DFT results

Within r2SCAN+rVV10, a (112)-oriented surface of Zn<sub>7</sub>CdRh<sub>8</sub>Sb<sub>8</sub> (Immm) is found to have a surface energy of 1.17 J/m².

Sn9Sb6OSe2 (P31m) was studied in r²SCAN, where its density equals 5.69 g/cm³, its energy above competing phases equals 131 meV/atom and its cohesive energy equals 3.06 eV/atom.

Within phonons alone in r2SCAN, at 300 K, YAlGeTe (P-3m1) is found to have a mean free path of electrons at 300 K in r2SCAN of 6.4 nm.

BiLiTeSe (R3m) was studied in r2SCAN+rVV10, where its formation energy equals -0.71 eV per atom.

ScTaSi2O8 (No. 119) was studied in r2SCAN0, where its theoretical band gap equals 6.55 eV.

Zn<sub>3</sub>CdTeSe<sub>3</sub> (R3m) was studied in r2SCAN+rVV10, where its theoretical least direct gap equals 1.30 eV.

Within r2SCAN+rVV10, Li<sub>3</sub>SiTe<sub>3</sub> (P-3) is found to have a volume of 26.8 Å³ per atom.

In<sub>26</sub>TcP<sub>26</sub>Se (F-43m) was studied in r2SCAN+rVV10, where its magnetic moment equals 0.02 μB per atom.

Within r²SCAN, Sn<sub>6</sub>InBiTe<sub>8</sub> (Fm-3m) is found to have an energy above competing phases of 20 meV/atom and a states at Fermi level of 0.00 per eV per atom.

The (10-10) surface of K2Si4O9 (P63/m) was studied in band alignment in G0W0 (on r2SCAN's bands) (remark: a learned potential puts a cut that couldn't be used 0.23 J/m² lower), where its ionisation energy by G0W0 at the most stable face equals 8.61 eV and its electron affinity by G0W0 at the most stable face equals 0.27 eV.

Within r2SCAN+rVV10, the (110) surface of CaP2O6N2H6 (P21/c) is found to have a surface energy of 0.55 J/m².

Ag<sub>2</sub>CeO<sub>3</sub> (C2/m) was studied in r²SCAN, where its bulk modulus equals 90 GPa.

Al<sub>5</sub>Ag<sub>3</sub>S<sub>9</sub> (P1) was studied in r²SCAN, where its volume equals 21.5 Å³ per atom.

Within HSE, MgSrSbCl (P6<sub>3</sub>mc) is found to have a theoretical band gap of 2.31 eV.

Nb3W5 (Im-3m) was studied in r²SCAN, where its magnetic moment equals 0.00 μB per atom.

CdOHCl (P-3m1) was studied in HSE06+D3, where its magnetic moment equals 0.00 μB per atom.

A (11-3)-oriented surface of SF<sub>8</sub> (C2/m) was studied in r2SCAN+rVV10, where its surface energy equals 0.07 J/m².

A (010)-oriented surface of ZnBa<sub>3</sub>O (Cmcm) was studied in r²SCAN, where its adsorption energy of whole NH3 in r2SCAN equals -0.52 eV.

Within r2SCAN+rVV10, a (10-14)-oriented surface of DyRbS<sub>2</sub> (R-3m) is found to have a surface energy of 0.52 J/m².

Within the study of doping limits (r2SCAN, against HSE06's band edges), LiBC (P6<sub>3</sub>/mmc) is found to have a p-type doping limit above the valence-band top of -0.62 eV and a n-type doping limit below the conduction-band bottom of -1.00 eV.

Sr2CuSIF2 (P4/nmm) was studied in r²SCAN, where its formation energy equals -2.65 eV per atom.

Within HSE, spessartine (Al<sub>2</sub>Mn<sub>3</sub>Si<sub>3</sub>O<sub>12</sub>) is found to have a formation energy of -2.71 eV per atom. Measurements on it find a formation enthalpy of -5686.9 kJ/mol (spessartine, 298 K).

Within r²SCAN, CdMgSrP<sub>2</sub> (P2<sub>1</sub>/c) is found to have a volume of 23.5 Å³ per atom.

Within r2SCAN+rVV10, a (0001)-oriented surface of CdMgLi<sub>4</sub>As<sub>2</sub>Te (P3m1) is found to have a surface energy of 0.38 J/m².

Within r²SCAN, a (10-1)-oriented surface of Lu<sub>7</sub>TlGe<sub>4</sub>O<sub>20</sub> (P1) is found to have a surface energy of 0.88 J/m².

K<sub>2</sub>C<sub>2</sub>O<sub>4</sub>·H<sub>2</sub>O (C2/c) was studied in HSE, where its theoretical band gap equals 5.31 eV.

Within r2SCAN+rVV10, a (001)-oriented surface of YGeS (P4/nmm) is found to have a work function of 5.22 eV.

Within r2SCAN+rVV10, SnRh<sub>2</sub>ZrSb<sub>2</sub> (P-4m2) is found to have a bulk modulus of 133 GPa.

Within r2SCAN+U, CoAl3O6 (R3) is found to have a density of 4.60 g/cm³ and an energy above competing phases of 23 meV/atom.

Within r²SCAN, ScIn2O2 (R-3m) is found to have a bulk modulus of 69 GPa.

Within GGA-PBEsol, GaHfGe (Cmcm) is found to have a formation energy of -0.49 eV per atom.

Within B3LYP, Sn<sub>12</sub>Ge<sub>11</sub>TeO<sub>48</sub> (P2/m) is found to have a formation energy of -1.55 eV per atom.